## tetragonal Ga3La2Mg (space group P4/mmm, No. 123)
r2SCAN results
elastic constant C33: 113.6 GPa
elastic constant C44: 40.75 GPa
Poisson's ratio (Hill): 0.291

## rhombohedral YInNa2I6 (space group R3, No. 146)
PBEsol results
elastic constant C33: 19.92 GPa
elastic constant C44: 6.56 GPa
Poisson's ratio (Hill): 0.353
polycrystalline longitudinal sound velocity: 2.190 km/s
polycrystalline transverse sound velocity: 1.043 km/s
Debye temperature from elastic wave velocities: 102.3 K

## tetragonal Ni2RhTa (space group I4/mmm, No. 139)
PBEsol results
elastic constant C33: 353.9 GPa
elastic constant C44: 147.1 GPa
Poisson's ratio (Hill): 0.309
polycrystalline longitudinal sound velocity: 5.584 km/s
polycrystalline transverse sound velocity: 2.937 km/s
Debye temperature from elastic wave velocities: 418.6 K

## tetragonal ordered W2.5Mo0.5Si (space group P-4m2, No. 115)
PBEsol results
elastic constant C33: 547.6 GPa
elastic constant C44: 124.9 GPa
Poisson's ratio (Hill): 0.283
polycrystalline longitudinal sound velocity: 5.673 km/s
polycrystalline transverse sound velocity: 3.119 km/s
Debye temperature from elastic wave velocities: 423.1 K

## trigonal Bi2ScLi3 (space group P-3m1, No. 164)
PBEsol results
elastic constant C33: 70.11 GPa
elastic constant C44: 31.03 GPa
Poisson's ratio (Hill): 0.221
polycrystalline longitudinal sound velocity: 3.541 km/s
polycrystalline transverse sound velocity: 2.119 km/s
Debye temperature from elastic wave velocities: 255.1 K

## tetragonal AlLa2SrC (space group P4/mmm, No. 123)
HSE06 results
elastic constant C33: 90.93 GPa
elastic constant C44: 29.24 GPa
Poisson's ratio (Hill): 0.265
polycrystalline longitudinal sound velocity: 4.290 km/s
polycrystalline transverse sound velocity: 2.425 km/s
Debye temperature from elastic wave velocities: 261.2 K

## otavite (CdCO3) (space group R-3c), at 4.5 GPa
r2SCAN results
elastic constant C33: 120.5 GPa
elastic constant C44: 43.07 GPa
Poisson's ratio (Hill): 0.364
polycrystalline longitudinal sound velocity: 5.898 km/s
polycrystalline transverse sound velocity: 2.730 km/s
Debye temperature from elastic wave velocities: 410.2 K

## InSc3Ag2 (space group P4/mmm)
PBEsol results
elastic constant C33: 104.6 GPa
elastic constant C44: 57.15 GPa
Poisson's ratio (Hill): 0.322
polycrystalline longitudinal sound velocity: 4.539 km/s
polycrystalline transverse sound velocity: 2.324 km/s
Debye temperature from elastic wave velocities: 284.9 K

## Ca2Cu (space group I4/mmm)
PBEsol results
elastic constant C33: 45.84 GPa
elastic constant C44: 15.13 GPa
direction-averaged ω_p: 4.727 eV
ħω_p,ab: 4.665 eV
intraband plasma frequency ω_p (E ∥ c): 4.848 eV
directionally averaged resistivity–mean free path product: 12.78 10⁻¹⁶ Ω m²

## hexagonal AlNiZr (space group P6_3/mmc, No. 194)
PBEsol results
elastic constant C33: 266.1 GPa
elastic constant C44: 67.07 GPa
direction-averaged ω_p: 4.297 eV
ħω_p,ab: 3.724 eV
intraband plasma frequency ω_p (E ∥ c): 5.260 eV
directionally averaged resistivity–mean free path product: 13.00 10⁻¹⁶ Ω m²

## Hf3PtSe8 (space group P-3m1)
rVV10 results
elastic constant C33: 40.66 GPa
elastic constant C44: 12.48 GPa
Poisson's ratio (Hill): 0.240

## trigonal Mg2Na2Si2O7 (space group P-31m, No. 162)
PBEsol results
elastic constant C33: 288.0 GPa
elastic constant C44: 42.95 GPa
Poisson's ratio (Hill): 0.265
polycrystalline longitudinal sound velocity: 8.097 km/s
polycrystalline transverse sound velocity: 4.579 km/s
Debye temperature from elastic wave velocities: 687.0 K

## tetragonal Al3Co2W (space group P4/mmm, No. 123)
PBEsol results
elastic constant C33: 218.8 GPa
elastic constant C44: 127.0 GPa
Poisson's ratio (Hill): 0.297
polycrystalline longitudinal sound velocity: 6.155 km/s
polycrystalline transverse sound velocity: 3.306 km/s
Debye temperature from elastic wave velocities: 472.9 K

## tetragonal PbCu2BeTe4 (space group I-4, No. 82)
PBEsol results
elastic constant C33: 69.55 GPa
elastic constant C44: 24.91 GPa
Poisson's ratio (Hill): 0.341
polycrystalline longitudinal sound velocity: 3.441 km/s
polycrystalline transverse sound velocity: 1.692 km/s
Debye temperature from elastic wave velocities: 188.4 K

## Nb2CSe2 (space group R-3m)
rVV10 results
elastic constant C33: 59.78 GPa
elastic constant C44: 10.87 GPa
Poisson's ratio (Hill): 0.271

## hexagonal AlNi2W (space group P6_3/mmc, No. 194)
PBEsol results
elastic constant C33: 448.6 GPa
elastic constant C44: 94.74 GPa
Poisson's ratio (Hill): 0.302
polycrystalline longitudinal sound velocity: 5.850 km/s
polycrystalline transverse sound velocity: 3.115 km/s
Debye temperature from elastic wave velocities: 444.1 K

## rhombohedral ZnCN2 (space group R-3m, No. 166)
PBEsol results
elastic constant C33: 412.7 GPa
elastic constant C44: 10.43 GPa
Poisson's ratio (Hill): 0.378

## hexagonal Mo3Ta2C2N3 (space group P-6m2, No. 187)
PBEsol results
elastic constant C33: 810.6 GPa
elastic constant C44: 202.5 GPa
Poisson's ratio (Hill): 0.246
polycrystalline longitudinal sound velocity: 7.554 km/s
polycrystalline transverse sound velocity: 4.386 km/s
Debye temperature from elastic wave velocities: 664.5 K

## tetragonal TaScBa2O6 (space group P4/mmm, No. 123)
PBEsol results
elastic constant C33: 331.3 GPa
elastic constant C44: 96.61 GPa
Poisson's ratio (Hill): 0.240
polycrystalline longitudinal sound velocity: 6.382 km/s
polycrystalline transverse sound velocity: 3.735 km/s
Debye temperature from elastic wave velocities: 514.3 K

## trigonal Cu2PbSrP2 (space group P-3m1, No. 164)
HSE06 results
elastic constant C33: 103.4 GPa
elastic constant C44: 39.27 GPa
Poisson's ratio (Hill): 0.249
polycrystalline longitudinal sound velocity: 4.470 km/s
polycrystalline transverse sound velocity: 2.585 km/s
Debye temperature from elastic wave velocities: 312.2 K

## hexagonal IrSrAs (space group P6_3/mmc, No. 194)
GAM results
elastic constant C33: 82.21 GPa
elastic constant C44: 23.42 GPa
Poisson's ratio (Hill): 0.319
polycrystalline longitudinal sound velocity: 3.674 km/s
polycrystalline transverse sound velocity: 1.894 km/s
Debye temperature from elastic wave velocities: 218.3 K

## rhombohedral CdSiF6 (space group R-3, No. 148)
PBEsol results
elastic constant C33: 65.04 GPa
elastic constant C44: 36.45 GPa
Poisson's ratio (Hill): 0.138
polycrystalline longitudinal sound velocity: 3.483 km/s
polycrystalline transverse sound velocity: 2.257 km/s
Debye temperature from elastic wave velocities: 316.1 K

## rhombohedral GaAuCaBa (space group R3m, No. 160)
PBEsol results
elastic constant C33: 15.99 GPa
elastic constant C44: 7.56 GPa
direction-averaged ω_p: 3.050 eV
ħω_p,ab: 3.243 eV
intraband plasma frequency ω_p (E ∥ c): 2.623 eV
directionally averaged resistivity–mean free path product: 25.20 10⁻¹⁶ Ω m²

## rhombohedral Al3Pt4La (space group R-3m, No. 166)
PBEsol results
elastic constant C33: 183.8 GPa
elastic constant C44: 59.18 GPa
Poisson's ratio (Hill): 0.315
polycrystalline longitudinal sound velocity: 4.326 km/s
polycrystalline transverse sound velocity: 2.250 km/s
Debye temperature from elastic wave velocities: 289.4 K